Calculated properties

crystal	symmetry	method	result
SrYPt2Ga2	P-3m1	r²SCAN	electric field gradient Vzz at Pt 29.9 ×10²¹ V/m²; Pt-site field-gradient asymmetry parameter 0.00
Au6Zn8Ge	R-3	r²SCAN	electric field gradient Vzz at Au -6.02 ×10²¹ V/m²; Au-site field-gradient asymmetry parameter 0.70; abs(CQ) for Au 79.7 MHz; highest nuclear quadrupole resonance frequency of gold 42.9 MHz
BaIrInSn	R3m	r²SCAN	electric field gradient Vzz at Ir 19.6 ×10²¹ V/m²; Ir-site field-gradient asymmetry parameter 0.00
IrMgLiH6	P-43m	r²SCAN	electric field gradient Vzz at Ir -1.20 ×10²¹ V/m²; Ir-site field-gradient asymmetry parameter 0.00; abs(CQ) for Ir 23.7 MHz; highest nuclear quadrupole resonance frequency of iridium 11.8 MHz
Y2MnIr2	Immm	r²SCAN	electric field gradient Vzz at Ir -29.9 ×10²¹ V/m²; Ir-site field-gradient asymmetry parameter 0.61; abs(CQ) for Ir 590 MHz; highest nuclear quadrupole resonance frequency of iridium 313 MHz
CuIrLaCa	Amm2	r²SCAN	electric field gradient Vzz at Ir -17.2 ×10²¹ V/m²; Ir-site field-gradient asymmetry parameter 0.92; abs(CQ) for Ir 340 MHz; highest nuclear quadrupole resonance frequency of iridium 193 MHz
Au6Tl4S5	P31m	r2SCAN+rVV10	electric field gradient Vzz at Au -51.0 ×10²¹ V/m²; Au-site field-gradient asymmetry parameter 0.16; abs(CQ) for Au 674 MHz; highest nuclear quadrupole resonance frequency of gold 339 MHz
ZnPtPdMn	I-4m2	r²SCAN	electric field gradient Vzz at Pt 12.4 ×10²¹ V/m²; Pt-site field-gradient asymmetry parameter 0.00
ZnPt2CaSr	Imm2	r²SCAN	electric field gradient Vzz at Pt -35.3 ×10²¹ V/m²; Pt-site field-gradient asymmetry parameter 0.77
Fe3As2O16	P-1	r2SCAN+U	electric field gradient Vzz at As 5.54 ×10²¹ V/m²; As-site field-gradient asymmetry parameter 0.45; abs(CQ) for As 41.7 MHz; highest nuclear quadrupole resonance frequency of arsenic 21.5 MHz
Sr3Au2Ga3	Cmcm	r²SCAN	electric field gradient Vzz at Au 35.0 ×10²¹ V/m²; Au-site field-gradient asymmetry parameter 0.08; abs(CQ) for Au 464 MHz; highest nuclear quadrupole resonance frequency of gold 232 MHz
TiHg3O2F6	R-3m	r2SCAN+rVV10	electric field gradient Vzz at Hg -47.9 ×10²¹ V/m²; Hg-site field-gradient asymmetry parameter 0.08; abs(CQ) for Hg 449 MHz; highest nuclear quadrupole resonance frequency of mercury 225 MHz
SnPt2La	P63/mmc	r²SCAN	electric field gradient Vzz at Pt 9.69 ×10²¹ V/m²; Pt-site field-gradient asymmetry parameter 0.00
Pt8CaSrB2	P6/mmm	r²SCAN	electric field gradient Vzz at B -0.32 ×10²¹ V/m²; abs(CQ) for B 0.318 MHz; highest nuclear quadrupole resonance frequency of boron 0.159 MHz
AlAuTm	Pnma	r²SCAN	electric field gradient Vzz at Au 11.6 ×10²¹ V/m²; Au-site field-gradient asymmetry parameter 0.75; abs(CQ) for Au 154 MHz; highest nuclear quadrupole resonance frequency of gold 83.7 MHz
IrAlCl6	C2	r2SCAN+rVV10	electric field gradient Vzz at Ir 0.34 ×10²¹ V/m²; Ir-site field-gradient asymmetry parameter 0.80
Ir5RhCr2	Amm2	r²SCAN	electric field gradient Vzz at Rh -1.55 ×10²¹ V/m²
FePt2Zn	I4/mmm	r²SCAN	electric field gradient Vzz at Fe -0.10 ×10²¹ V/m²; electric field gradient Vzz at Pt 10.0 ×10²¹ V/m²; Pt-site field-gradient asymmetry parameter 0.00
LuOs3B2	P6/mmm	r²SCAN	electric field gradient Vzz at Os -16.8 ×10²¹ V/m²; Os-site field-gradient asymmetry parameter 0.80
CaIr6Al12	R-3m	r²SCAN	electric field gradient Vzz at Ir 8.49 ×10²¹ V/m²; Ir-site field-gradient asymmetry parameter 0.99
Sn2PtLa	Cmcm	r²SCAN	electric field gradient Vzz at Pt 5.14 ×10²¹ V/m²; Pt-site field-gradient asymmetry parameter 0.84
IrSi2	Cmce	r²SCAN	electric field gradient Vzz at Ir -4.60 ×10²¹ V/m²; Ir-site field-gradient asymmetry parameter 0.31; abs(CQ) for Ir 90.8 MHz; highest nuclear quadrupole resonance frequency of iridium 46.1 MHz
Sn3Au2Ag4	C2/m	r²SCAN	electric field gradient Vzz at Au 12.7 ×10²¹ V/m²; Au-site field-gradient asymmetry parameter 0.05; abs(CQ) for Au 168 MHz; highest nuclear quadrupole resonance frequency of gold 83.8 MHz
IrPd3Na4O8	C2/m	r²SCAN	electric field gradient Vzz at Ir -33.3 ×10²¹ V/m²; Ir-site field-gradient asymmetry parameter 0.33; abs(CQ) for Ir 657 MHz; highest nuclear quadrupole resonance frequency of iridium 335 MHz